compound, space group, system, measured, theory, result
SnSi5, P2_1/m, -, -, r²SCAN, volumetric mass density 3.25 g/cm^3; energy relative to competing phases 54 meV atom⁻¹; cohesive energy E_c 4.38 eV per atom; density of states at the Fermi energy 0.07 per eV per atom
VMnNaO4, Pnma, -, -, r²SCAN+U+rVV10, volumetric mass density 3.75 g/cm^3; energy relative to competing phases -17 meV atom⁻¹
Ta4Ti2Sr7O21, P1, non-spin-polarized, -, r²SCAN, volumetric mass density 6.59 g/cm^3; cohesive energy E_c 6.68 eV per atom
AlAuP2, P4_2/ncm, non-spin-polarized, -, r²SCAN+rVV10, volumetric mass density 5.02 g/cm^3; cohesive energy E_c 3.96 eV per atom
CoKO2, I-42d, -, "CoKO2 (tetragonal, P4/nmm): density 3.65 g/cm³ (powder, directly measured, not X-ray density)", r²SCAN+U, volumetric mass density 3.65 g/cm^3; energy relative to competing phases 18 meV atom⁻¹
Sc2MnBaS5, P2_1/m, -, -, r²SCAN, volumetric mass density 3.51 g/cm^3; energy relative to competing phases 39 meV atom⁻¹; cohesive energy E_c 5.13 eV per atom
Ni17La2, P6/mmm, -, -, r²SCAN, volumetric mass density 8.72 g/cm^3; energy relative to competing phases 109 meV atom⁻¹; cohesive energy E_c 4.62 eV per atom; density of states at the Fermi energy 0.99 per eV per atom
Os2BaO6, P4/mmm, -, -, r²SCAN, volumetric mass density 8.60 g/cm^3; cohesive energy E_c 5.49 eV per atom
CuFe2Hf5, Cmcm, -, -, r²SCAN, volumetric mass density 12.42 g/cm^3; cohesive energy E_c 5.66 eV per atom; density of states at the Fermi energy 0.877 per eV per atom
AgTiF6, C2, -, -, r²SCAN+U, volumetric mass density 3.17 g/cm^3; energy relative to competing phases 95 meV atom⁻¹
CuMgFeO3, P3m1, -, -, r²SCAN+U, volumetric mass density 4.56 g/cm^3; energy relative to competing phases 81 meV atom⁻¹
Be2ZnTe3, C2, -, -, r²SCAN+rVV10, volumetric mass density 5.34 g/cm^3; energy relative to competing phases 8 meV atom⁻¹; cohesive energy E_c 3.31 eV per atom
Cu5Ir3, Cmmm, -, -, r²SCAN, volumetric mass density 14.58 g/cm^3; energy relative to competing phases 168 meV atom⁻¹; cohesive energy E_c 4.94 eV per atom; density of states at the Fermi energy 0.79 per eV per atom
VTi2O6, Ima2, -, -, r²SCAN+U, volumetric mass density 3.94 g/cm^3; energy relative to competing phases 14 meV atom⁻¹
Au2PbO5, C2/c, -, -, r²SCAN+rVV10, volumetric mass density 11.16 g/cm^3; energy relative to competing phases 166 meV atom⁻¹; cohesive energy E_c 3.51 eV per atom; density of states at the Fermi energy 0.04 per eV per atom
Sn3InLiK2Cs2, Cc, -, -, r²SCAN, volumetric mass density 3.74 g/cm^3; energy relative to competing phases 9 meV atom⁻¹; cohesive energy E_c 2.22 eV per atom
GeSb2O7, P-4m2, -, -, r²SCAN+rVV10, volumetric mass density 6.23 g/cm^3; energy relative to competing phases 284 meV atom⁻¹; cohesive energy E_c 4.29 eV per atom
Cr2Tm2O7, I4_1/a, -, -, r²SCAN+U, volumetric mass density 7.71 g/cm^3; energy relative to competing phases 30 meV atom⁻¹
NiMn3, P4/mmm, -, -, r²SCAN, volumetric mass density 6.87 g/cm^3; energy relative to competing phases 8 meV atom⁻¹; cohesive energy E_c 3.73 eV per atom; density of states at the Fermi energy 0.68 per eV per atom
GaAuSiF6, P-42_1m, -, -, r²SCAN, volumetric mass density 4.69 g/cm^3; energy relative to competing phases 102 meV atom⁻¹; cohesive energy E_c 4.45 eV per atom
CaP4, P2_1/c, -, -, r²SCAN, volumetric mass density 2.35 g/cm^3; cohesive energy E_c 3.72 eV per atom
Bi2Pb2Pd5CoSe4, Cm, -, -, r²SCAN, volumetric mass density 9.39 g/cm^3; cohesive energy E_c 3.60 eV per atom; density of states at the Fermi energy 0.252 per eV per atom
Co3Ge, Pm-3m, -, -, r²SCAN, volumetric mass density 9.01 g/cm^3; energy relative to competing phases 117 meV atom⁻¹; cohesive energy E_c 4.43 eV per atom; density of states at the Fermi energy 0.63 per eV per atom
Ga4PdCr6, P4/mmm, -, -, r²SCAN, volumetric mass density 7.22 g/cm^3; energy relative to competing phases 50 meV atom⁻¹; cohesive energy E_c 3.45 eV per atom; density of states at the Fermi energy 0.42 per eV per atom
FeTlCO4, P4/nmm, -, -, r²SCAN+U, volumetric mass density 5.13 g/cm^3; energy relative to competing phases 340 meV atom⁻¹
Pt3Co, P-6m2, -, -, r²SCAN, volumetric mass density 18.47 g/cm^3; energy relative to competing phases 77 meV atom⁻¹; cohesive energy E_c 5.50 eV per atom; density of states at the Fermi energy 0.99 per eV per atom
Li7CdMn6S7Br7, P2/m, -, -, r²SCAN+U+rVV10, volumetric mass density 3.96 g/cm^3; energy relative to competing phases 100 meV atom⁻¹
Ta(CN2)N, C2/m, -, -, r²SCAN+rVV10, volumetric mass density 5.27 g/cm^3; energy relative to competing phases 299 meV atom⁻¹; cohesive energy E_c 6.50 eV per atom
YbLi2GeS4, I-42m, -, -, r²SCAN+rVV10, volumetric mass density 4.20 g/cm^3; energy relative to competing phases 55 meV atom⁻¹; cohesive energy E_c 4.10 eV per atom
AuGaS2, Ibam, -, -, r²SCAN+rVV10, volumetric mass density 6.40 g/cm^3; cohesive energy E_c 3.79 eV per atom
CoDyGe, Pnma, -, -, r²SCAN, volumetric mass density 9.22 g/cm^3; energy relative to competing phases 17 meV atom⁻¹; density of states at the Fermi energy 0.45 per eV per atom
SnSc2SiSe6, C2/c, -, -, r²SCAN+rVV10, volumetric mass density 4.35 g/cm^3; energy relative to competing phases 16 meV atom⁻¹; cohesive energy E_c 4.51 eV per atom